DFT results

Calculations on CaCl2 (Fm-3m) (+1% biaxial strain in the (001) plane) with GW (G0W0@PBE) yield a computed E_g^dir of 7.738 eV. In the lab, unstrained CaCl2 (Pnnm) shows a band gap of 10.5 eV (single crystal, XPS and quantum yield). With PBE+D3(BJ), we obtain for monoclinic NbWS3Se (C2/m) ((100) biaxial strain, ε = -1.5%) a ΔE vs. the undeformed cell of 6.625 meV per atom and an average in-plane stress (σ_xx + σ_yy)/2 (tensile > 0) of -3.661 GPa. Calculations on orthorhombic Ti2CSi (Pmmn) (external pressure of 3 GPa) with DFT (PBE) yield an average DOS within approximately ±0.2 eV of the Fermi level of 0.391 states/eV per atom. With MACE-MPA-0+D3(BJ) (machine-learned potential), we obtain for hexagonal ScAlO3 (P63/mmc) a minimum optical phonon frequency ω_min at the Γ point (imaginary modes negative) of 134.2 cm^-1. With DFT (PBE), we obtain for Ru (P63/mmc) a mean Fermi speed of 5.019 10⁵ m/s. Calculations on rhombohedral Ge2C3 (R-3m) (external pressure of 1.5 GPa) with GFN1-xTB (tight binding) yield a computed bandgap energy of 0.00 eV. With SevenNet-l3i5 (machine-learned potential), we obtain for orthorhombic W2IrNi (Pmmm) (remark: doubtful: it relaxed to a cell whose proportions differ from the given one's by over 8%) a minimum optical phonon frequency ω_min at the Γ point (imaginary modes negative) of 71.60 cm^-1. Calculations on trigonal CdB2I8 (P-3m1) (cell parameters taken from ZnB2I8) with PBEsol+D3(BJ) yield a hole effective mass (harmonic mean over directions) of 1.173 m_e. Calculations on monoclinic TiMo7 (C2/m) with DFT (LDA) yield an average DOS within approximately ±0.2 eV of the Fermi level of 0.494 states/eV per atom. With PET-OMat-S (machine-learned potential), we obtain for tetragonal NbVO4 (I41md) (-4.5% uniaxial deformation along [001]) a volume of 11.4 A^3/atom. With rev-vdW-DF2, we obtain for cubic Ru2AsSi (Fm-3m) a volume of 13.7 A^3/atom. Calculations on cubic MnRh2Ge (Fm-3m) (cell parameters taken from MnCo2Ge) with DFT (PBE) yield a mean distance to the closest neighbouring atom of 2.482 Å and an average Rh-site bond length (8 nearest neighbors) of 2.482 Å.